Calculated properties

crystal; symmetry; system; functional; remark; formation energy [eV atom⁻¹]
Sr4As2Te; Fd-3m; -; hybrid DFT (HSE06); -; -1.40
BaSrAu4; P6/mmm; -; DFT (r2SCAN); -; -0.81
Li2BaSiSTe2Se; Cm; -; DFT (r2SCAN); -; -1.26
Pb3SnSe4; P4/mmm; -; DFT (LDA); doubtful: it includes the strain energy of another functional's geometry; -0.47
K3InBr4; I4/mmm; -; DFT (LDA); doubtful: it includes the strain energy of another functional's geometry; -1.66
Zr4NiCu; P4/mcc; -; hybrid DFT (HSE06); doubtful: it includes the strain energy of another functional's geometry; -0.16
Hf2Ti4BiSb; P-1; -; vdW-DF; doubtful: it includes the strain energy of another functional's geometry; -0.14
InAlNSb; P3m1; -; TM; doubtful: it includes the strain energy of another functional's geometry; 0.03
Hg3ZnSe4; I-42m; -; SCAN+rVV10; -; -0.32
Cs2TeCl4Br2; I4/mmm; -; PET-OMAD-S (machine-learned potential); -; -1.32
MgAgCl3; P21/m; -; DFT (PBEsol); -; -1.31
Nb3S4; P-3m1; freestanding sheet, number of layers: 1; DFT (LDA); doubtful: it includes the strain energy of another functional's geometry; -1.31
Ca4Tl4S4BrCl3; R3m; -; PET-OMat-S (machine-learned potential); doubtful: it includes the strain energy of another functional's geometry; -1.62
PtTa2S6; C2/m; freestanding sheet, number of layers: 1; DFT (r2SCAN); doubtful: it includes the strain energy of another functional's geometry; -1.00
MoWRu4Ni4; Amm2; -; MACE-MPA-0 (machine-learned potential); -; 0.14
InAu2Sb; Pmmn; -; MACE-MPA-0 (machine-learned potential); -; -0.15
Hf4AuGaN2; P-6m2; -; r2SCAN+SOC; doubtful: it includes the strain energy of another functional's geometry; -1.21
Cs4Ca2Cl4IBr3; Amm2; -; PET-OMAD-S (machine-learned potential); -; -2.14
In4SbSe3; I4/mmm; -; DFT (LDA); doubtful: it includes the strain energy of another functional's geometry; -0.41
Ta2WB2; P4/mbm; -; r2SCAN+SOC; -; -0.73
Pd6Te5S; R32; -; MS-PBEl; doubtful: it includes the strain energy of another functional's geometry; -0.34
Cs2N3Br; P4/mbm; -; DFT (PBEsol); -; -0.79
Ti3SnC; P4/mbm; -; DFT (r2SCAN); -; -0.68
Cs2Ca2PAs; P4mm; -; TPSS; doubtful: it includes the strain energy of another functional's geometry; -0.90
Ti2WMn3; P4/mmm; -; DFT (PBEsol); -; -0.27
AlGaS3; Cc; -; DFT (PBEsol); -; -0.85
AuBi2F12; P-1; -; SCAN+rVV10; doubtful: it includes the strain energy of another functional's geometry; -1.75
ZrNiSi; I4/mmm; -; optB86b-vdW; doubtful: it includes the strain energy of another functional's geometry; -0.85
Fe7InC2; Fm-3m; -; DFT (PBEsol); -; 0.05
Zr2WTiTe8; C2/m; -; MS-B86bl; doubtful: it includes the strain energy of another functional's geometry; -0.56
CuBiSF2; Cmcm; -; DFT (r2SCAN); -; -1.48
hafnium disulphide; Fd-3m; -; DFT (r2SCAN); -; -1.82